First-principles data

When B-site Li (Li_B) in chalcopyrite CuBS2 (1 in every 10 substituted) is calculated with optB88-vdW (remark: doubtful: it includes the strain energy of another functional's geometry), the substitution energy is -0.36 eV.
When Zn-site Al (Al_Zn) (site 5 of 5) in trigonal Mg3Zn5S7Se (space group P3m1) (1 in every 15 substituted) is calculated with r²SCAN, the lattice constant a is 3.922 Å, the lattice constant c is 25.44 Å, the mean distance from the doped site to its 4 nearest neighbours is 2.293 Å and the change in volume per atom is 0.598 %.
We ran PET-OMat-S (machine-learned potential) on monoclinic Y5ScP2As3Sb (space group Cm) and found that its energy of formation is -1.45 eV/atom.
We ran PBEsol+DMFT on orthorhombic CrMoB2 (space group Amm2) and found that its largest lasting moment of a d shell in the paramagnet is 0.305 μB, its largest instantaneous moment of a d shell is 1.912 μB and its mass enhancement of the quasiparticles is 1.240.